Computed values

Crystal, System, Theory, Remark, Result
amorphous SiO₂ with 4.1 OH groups/nm², "B atom (in BF2; bonded to 2 F, and to O of the surface) of reacted BF3 (split into BF2 (on O) and F (on Si)), surface concentration Γ = 0.69 nm⁻²", PBEsol ΔSCF on r2SCAN+rVV10 geometries, "not checked against measurements; one small patch, and a learned potential made the glass; the surface is metastable, as it has a lower form; other products may be lower", EB(B 1s) − EB(B 1s of B bonded to 3 F in gas-phase BF₃) -2.29 eV
c-Si, "hydrogen in an interstitial position complexed with boron at a substitutional site, charge 0, atom: B with 1 H at 1.34 Å and 3 Si at 2.07 Å, part of the defect", HSE06 ΔSCF on r2SCAN geometries, "such values missed their lab check, which had only other elements; one k-point can split like atoms by about 0.3 eV", B 1s XPS chemical shift vs. B on the Si site (q = -1) 1.05 eV